formula	space group	functional	result
Ta₃VMo₂	P4/mmm, no. 123	HSE06	ΔHf -0.13 eV atom⁻¹
LaZnSi	I-4m2	r2SCAN	phonon-limited in-plane resistivity ρab at 300 K 122.8 micro-ohm cm; c-axis ρe-ph at 300 K 86.70 micro-ohm cm; electron-phonon interaction constant lambda 0.938; electron MFP at 300 K 3.216 nm